Computed values

With rev-vdW-DF2//r2SCAN+rVV10, we obtain for MoCl5 adsorbed on a full inhibitor layer of 1-hexyne (bound by BuCCH → C6H9* + ½ H2; 5.6 per nm²), less one molecule per cell, on clean (100) surface of TiN (supercell area of 1.78 nm²) (remark: not checked against measurements; the adsorbed precursor is ionized, so this holds only at about one per cell) a molecular adsorption energy (negative if bound) of -1.29 eV.
With r2SCAN+rVV10, we obtain for MoOCl4 adsorbed on amorphous SiO₂ with 4.1×10¹⁴ OH/cm² (supercell area of 1.45 nm²) (remark: not checked against measurements; one patch of a glass that a learned potential made; the slab has a lower form) a molecular adsorption energy (negative if bound) of -0.96 eV.